Formula; Symmetry; System; Method; Remark; Result; measured
Fe-Co-Pt compound FeCo3Pt; P2_1/m, monoclinic; -; DFT (r2SCAN); -; "N(E) within ~0.2 eV of EF 0.723 states/eV per atom; spin polarisation near the Fermi level -59.52 %; maximum site-projected spin moment 3.110 μB"; -
Au-Al compound Au5Al; P4/mmm, tetragonal; -; DFT-PBEsol; -; heat of formation -0.16 eV/atom; -
Sc6C3N2; R-3m, rhombohedral; -; DFT (r2SCAN); -; V/N 15.3 Å3/atom; -
Ta-Cd compound Ta2Cd; I4/mmm, tetragonal; -; WC; -; calculated band gap 0.00 eV; -
VCo7; P-6m2; -; PBEsol+SOC; doubtful; magnetic moment 0.96 μB/atom; -
C6H9BrN2S2; C2/c, monoclinic; -; rVV10; doubtful; hole effective mass (harmonic mean over directions) 8.523 mₑ; -
Co3Ir2Si5 (cobalt iridium silicide); P4/mmm, tetragonal; -; PET-OMat-S (machine-learned potential); without LO-TO splitting; ω_max(Γ) 426 cm⁻¹; -
ScHf2N3; P-3m1; -; AM05; -; N(E) within ~0.2 eV of EF 0.252 states/eV per atom; -
LiYbAg2Sb2; P-3m1; +3% biaxial strain in the (0001) plane, other dimensions held; r2SCAN+SOC; doubtful: the average over energy may be far from the value at the Fermi level itself, and can even change the other way; N(E) within ~0.2 eV of EF 1.870 states/eV per atom; -
Ba2GeF8; C2/m, monoclinic; -; PET-MAD-S 1.6 (machine-learned potential); -; lowest zone-center optical phonon frequency (negative if imaginary) 58.35 cm⁻¹; -
SnH3BrClF; Pnma, orthorhombic; -; r2SCAN+rVV10; doubtful: the result may have an error that comes from the set-up or the analysis; electron effective mass m* 2.93 mₑ; -
anatase (TiO2); -; under +3.38% shear between [001] and [100]; DFT-PBEsol; -; "hole effective mass (harmonic mean over directions) 1.431 mₑ; E_strain 1.891 meV/atom; σ_shear 1.592 GPa"; unstrained TiO2 (anatase, I41/amd): hole mass 0.8 m_e